Simulation summary

- bare Ru(0001), band of the C-H stretch of CH3 bonded to C (the 2nd highest in wavenumber of 3 such; one mode per cell) at the reacting site after the step Cu(acac)2 → Cu(acac)* + acac*, 1.0 nm² cell: r2SCAN+rVV10 (remark: such values missed their lab check in r2SCAN+rVV10; the product may have lower forms) harmonic frequency 2688 cm-1, ν_anh (Morse estimate) 2508 cm-1, ν̃_harm with H replaced by ²H 1963 cm-1
- wurtzite gallium mononitride (P63mc), Li_i, charge +1, C3v symmetry, local vibrational mode: the highest of 2, 2-fold degenerate, in a phonon gap: RPBE at r2SCAN's lattice (remark: its lab check passed, but had no case like this) harmonic vibrational frequency 514 cm-1
- α-cristobalite SiO2(101) with 4.9 single silanols per nm², band of the Ge-O stretch of OH bonded to Ge (mixed with the torsion of OH bonded to Ge; one mode per cell) at the reacting site after the step Ge-O-H* + HfCl4 → Ge-O-HfCl3* + HCl (earlier: GeCl4 binds at O-H and loses Cl as HCl, then H2O replaces the grafted group's Cl with OH, releasing HCl (three times)), 1.6 nm² cell: rev-vdW-DF2 (remark: such values missed their lab check in r2SCAN+rVV10; the product may have lower forms; less sure, as it couples to atoms that were held) harmonic frequency 733 cm-1
- clean Si(100)-p(2×2) with buckled dimers, band of the Si-Cl stretch of Cl bonded to Si (one mode per cell) at the reacting site before the step HfCl3* → HfCl2* + Cl* (earlier: HfCl4 dissociates at its bond to Cl), 1.2 nm² per periodic cell: DFT-PBEsol harmonic frequency 520 cm-1
- hydroxylated α-Al2O3(0001), with 15.3 bridging OH per nm², gain peak (mostly the O-H stretch of hydrogen-bonded OH bonded to Hf) in the infrared difference spectrum (after less before, reacting groups only, field normal to the surface, 20 cm-1 line width) of the step O-H* + O-Hf(OH)3* → (O)2Hf(OH)2* + H2O (earlier: HfCl4 binds at O-H and loses Cl as HCl, then H2O replaces the grafted group's Cl with OH, releasing HCl (three times)), 1.4 nm² cell: r2SCAN+rVV10 (remark: such values missed their lab check in r2SCAN+rVV10; the product may have lower forms) harmonic frequency 3734 cm-1
- Ge(100)-(2×1) with coadsorbed SH and H (one pair per dimer, all SH along one edge of the dimer row), band of the Ge-S stretch of S bonded to Ge and Mo (one mode per cell) at the reacting site after the step S-H* + MoO2Cl2 → S-MoO2Cl* + HCl, 1.3 nm² per periodic cell: r2SCAN+rVV10 (remark: the product may have lower forms) harmonic frequency 326 cm-1, ν̃_harm with H replaced by ²H 326 cm-1
- pristine β-Si3N4(0001), band of the C-C stretch of CH3 bonded to C (mixed with the rock of CH3 bonded to C; the highest in wavenumber of 3 such; 4 modes per cell) at the reacting site after the step Hf(NEtMe)4 → Hf(NEtMe)3* + NEtMe*, 1.5 nm² per periodic cell: r2SCAN+rVV10 (remark: such values missed their lab check in r2SCAN+rVV10; the product may have lower forms) harmonic vibrational frequency (intensity-weighted average) 1065 cm-1
- HfO2(-111) (monoclinic, hydroxylated, terminal OH 2.3/nm², bridging OH 2.3/nm²), band of the wag of CH2 bonded to Al and C (mixed with the rock of CH3 bonded to C; 2 modes per cell) at the reacting site after the step O-H* + AlEt3 → O-AlEt2* + C2H6, 1.3 nm² per periodic cell: rev-vdW-DF2 (remark: such values missed their lab check in r2SCAN+rVV10; the product may have lower forms) harmonic vibrational frequency (intensity-weighted average) 1181 cm-1
- InGaZnO4 (amorphous, surface OH: 6.9 nm⁻²), band of the twist of SiH2 bonded to N and O (mixed with the C-C stretch of CH3 bonded to C; one mode per cell) at the reacting site before the step O-SiH2(NHtBu)* + H2O → O-SiH2(OH)* + tBuNH2 (earlier: SiH2(NHtBu)2 binds at O-H and loses NHtBu as tBuNH2), 1.2 nm² per periodic cell: rev-vdW-DF2 (remark: such values missed their lab check in r2SCAN+rVV10; one small patch, and a learned potential made the glass) harmonic frequency 782 cm-1
- 2H-aluminium nitride, C_Al, charge +2, Cs symmetry, local vibrational mode: the 3rd highest of 3, mostly of atoms other than the defect's C: HSE06 at r2SCAN's lattice (remark: may lie within the host's longitudinal optical band) harmonic vibrational frequency 958 cm-1
- uncovered (110) face of molybdenum, band of the bend of CH bonded to two C and Co (mixed with the C-C stretch of CH bonded to two C and Co; the highest in wavenumber of 6 such; 2 modes per cell) at the reacting site after the step CoCp(CO)2 → Co(C5H5)(CO)* + CO*, 1.1 nm² per periodic cell: DFT-PBEsol (remark: such values missed their lab check in r2SCAN+rVV10; the product may have lower forms) harmonic vibrational frequency (intensity-weighted average) 1388 cm-1